Computed values

1. pyrochlore Bi2Sn2O7 (#227): HSE06 formation energy -1.4 eV per atom
2. LiDyS2 (#166): HSE06 formation energy -2.0 eV per atom
3. OsAs2Se (#14): PBEsol formation energy -0.2 eV per atom
4. NaBiMg2ZnTe5 (#160): rev-vdW-DF2 formation energy -0.6 eV per atom
5. Na4BaSrO4 (#164): r2SCAN formation energy -1.9 eV per atom
6. Fe2CoRu (#216): r2SCAN formation energy 0.0 eV per atom
7. garnet-type Ca3Tm2Ge3O12: r2SCAN formation energy -3.0 eV per atom
8. PtSc16Si15O56 (#166): r2SCAN formation energy -3.3 eV per atom
9. kirchhoffite (CsSi2BO6): r2SCAN formation energy -2.9 eV per atom
10. Li2CuAlSiS5 (#20): HSE06 formation energy -1.1 eV per atom
11. ScGaO3 (#12): r²SCAN+rVV10 formation energy -3.0 eV per atom
12. CsZr3Te2 (P4/nmm): rev-vdW-DF2 formation energy -0.7 eV per atom
13. Ga3Ge (#225): r²SCAN+rVV10 formation energy 0.3 eV per atom
14. Cu7Al2O10 (#2): r²SCAN+U+rVV10 formation energy -1.5 eV per atom
15. Li4Mn2TiSnO8 (#91): r²SCAN+U formation energy -2.3 eV per atom
16. CsRu2O6 (Fd-3m): r2SCAN formation energy -1.2 eV per atom
17. Ga2SbSe2 (R-3m): r²SCAN+D4 formation energy -0.5 eV per atom
18. Mg2CdF6 (#136): PBEsol formation energy -3.1 eV per atom
19. SrCa2P2 (P-3m1): LAK formation energy -1.3 eV per atom
20. HfZnGa5 (P4/mmm): r2SCAN formation energy -0.1 eV per atom
21. BaLa3S4 (#194): r²SCAN+rVV10 formation energy -2.4 eV per atom
22. Cs3W2Si2N8 (I-42d): r2SCAN formation energy -0.8 eV per atom
23. Cd16Ge15As32Te (P-4): HSEsol formation energy -0.1 eV per atom
24. LuRh2Pb (#225): PBEsol formation energy -0.6 eV per atom
25. LiMgMnIn14As16 (#42): r²SCAN+rVV10 formation energy -0.4 eV per atom
26. Ni7Pt25 (#166): r2SCAN formation energy -0.1 eV per atom
27. Nb2CTeSe (#150): r²SCAN+rVV10 formation energy -0.8 eV per atom
28. CaFe4(AsO4)2(SO4)4 (Fddd): r²SCAN+rVV10 formation energy -1.6 eV per atom
29. Ti2AlC MAX phase (#194): r2SCAN formation energy -0.8 eV per atom
30. Sr2NiWO6 (I4/m): r2SCAN formation energy -2.6 eV per atom
31. Cu3S2 (#166): r2SCAN formation energy -0.2 eV per atom
32. Tl2OsO6 (#136): r2SCAN formation energy -0.9 eV per atom